First-principles data

According to LAK on r²SCAN geometries, an O atom (bonded to 1 In, 1 Ga and 2 Zn; 3.66 Å from the defect) at interstitial H (charge +1; as a hydroxyl; nearest metals Zn at 2.4 Å, Ga at 2.5 Å, In at 2.8 Å, In at 2.9 Å and Zn at 2.9 Å) in amorphous InGaZnO4 (remark: such values missed their lab check; a learned potential made the glass; includes a lasting rearrangement of the glass) has a ¹⁷O quadrupolar coupling constant C_Q of -1.79 MHz.